DFT results

| Formula | Symmetry | Functional | Volume-normalised absorption cross-section of a small spherical particle in water over 400–700 nm [μm²/μm³] | Volume-normalised absorption cross-section of a small spherical particle in water over 700–1350 nm [μm²/μm³] |
|---|---|---|---|---|
| tetragonal BiZrSi2O8 | I-4m2 | r²SCAN | 8.9 | 14 |
| Sc4HfIr5 | P4/mmm | r²SCAN | 20 | 3.7 |
| tetragonal TaCu4Au5 | P4/mmm | r²SCAN | 24 | 2.3 |
| monoclinic Hf2Ir3Zn2 | C2/m | r²SCAN | 12 | 5.1 |